DFT results

crystal & symmetry & case & method & remark & result \\
\hline
C & Fd$\bar{3}$m & hafnium substitutional, lowest-energy structure taken separately for each charge & DD-r²SCAN & - & min eig(P$_{ij}$), elastic dipole tensor, q = +1, E$_F$ − E$_{VBM}$ = 0 (positive for expansion) 26.5 eV; second-largest principal value of the elastic dipole tensor P$_{ij}$ at q = +1 with the Fermi level at the valence band edge (positive sign for expansion) 48.0 eV; elastic dipole tensor, max. principal value (q = +1, E$_F$ at VBM, > 0 for expansion) 63.7 eV \\
the reaction Ir(C2H4)2(acac)(g) + 21/4 O2(g) → Ir(s) + 2 C2H4(g) + 4 CO2(g) + CO(g) + 7/2 H2O(g) & - & acac: acetylacetonate & rev-vdW-DF2 & this method missed its lab check, putting depositions too far uphill & ΔE$_{elec}$ of reaction -20.59 eV; Gibbs free energy of reaction at 200 °C and 1 bar partial pressure of each gas -23.64 eV; Gibbs free energy of reaction at 300 °C and 1 bar partial pressure of each gas -24.26 eV; Gibbs free energy of reaction at 400 °C and 1 bar partial pressure of each gas -24.87 eV \\
clean Si(001)-2×1 & - & reaction C (second layer) + Si (top layer) → C (top layer) + Si (second layer) (direct exchange between the top two layers; the two bonded atoms swap places directly, with no adatom or vacancy to help), 2.36 nm² cell & transition-state theory on r²SCAN+rVV10 & not checked against measurements; a bare dimer is flat rather than buckled in some state; a structure isn't fully relaxed; its electronic state is in doubt; the reference surface relaxed to a lower form & log10 of k in 1/s for the activated step at a temperature of 400 °C -0.4; log10 of k in 1/s for the activated step at a temperature of 600 °C 2.8; log10 of k in 1/s for the activated step at a temperature of 800 °C 4.8; log10 of k in 1/s for the activated step at a temperature of 1000 °C 6.1 \\
bare α-Al2O3(1-102) & - & etch step *OH + *OH → *O + H2O(g) (H2O forming from OH and a neighbouring OH; once the site has reacted with 2 HCl), 1.22 nm² cell & r²SCAN+rVV10 & not checked against measurements; a better way to the gas may need less & desorption energy of the gas-phase product 2.58 eV \\
zinc-blende Si$_{0.5}$Ge$_{0.5}$ & - & sulfur atom occupying a silicon lattice site, an ordered alloy, charge 0, Td symmetry, atom: the defect's S, with 4 Ge as neighbours & r2SCAN & the cell may be too small; may depend on the cell's size and k-points & ω$_E$ (stiffest axis, all other atoms clamped) 182 cm^-1; Einstein-oscillator wavenumber ν̃_E for one atom vibrating along its second-stiffest axis in an otherwise rigid lattice 182 cm^-1; single-atom vibrational frequency in the softest direction with all other atoms frozen 181 cm^-1 \\
Ni$_2$Si & Pnma & interstitial vanadium diffusion, cell setting with b < a < c & RPBE on r²SCAN geometries & not checked against measurements & migration energy along [010] 1.09 eV; E$_m$ (3D) 1.43 eV; dissolution energy of V at the rate-limiting saddle point (reference: bulk vanadium) 4.16 eV \\
aqueous cleavage of the Ge-Ge bond of GeH2-Ge on an edge of a ten-atom cage cut from germanium and capped with H, as on a (100) face (a cluster model of germanium) by HF2⁻ & - & microsolvated by 3 additional H2O, c(etchant) = 1 mol/L, direct path without an adduct & ωB97M-V/SMD//B3LYP-D4 & this method missed its lab check; the change with temperature is unreliable; rough, as its top isn't a saddle; ωB97M-V's barriers for Ge and SiGe are far above those from measured etch rates & Δ‡G at 80 °C (greatest increase from the reactants or any preceding local minimum) 149.1 kJ mol⁻¹; base-10 logarithm of the per-bond Eyring rate in s⁻¹ at 80 °C and an etchant concentration of 1 mol L⁻¹ -9.2 \\
F-Si(100)(2×1) with one Si-F bond on each dimer atom & - & one impact of a neutral 25 eV Ne atom, normal incidence, aimed 0.1 Å from the highest Si atom, on a line passing 0.59 Å from an F 1.5 Å above the top and 0.10 Å from an Si at the top, slab at 0 K, depths below the host's highest atom, negative above it & r²SCAN molecular dynamics & one trajectory, not a mean & shortest projectile–atom distance in the 0.8 fs snapshot 2.79 Å; shortest projectile–atom distance in the 5.1 fs snapshot 2.16 Å; shortest projectile–atom distance in the 9.3 fs snapshot 1.57 Å; shortest projectile–atom distance in the 13.4 fs snapshot 1.31 Å; shortest projectile–atom distance in the 15.9 fs snapshot 1.49 Å; shortest projectile–atom distance in the 23.6 fs snapshot 2.27 Å \\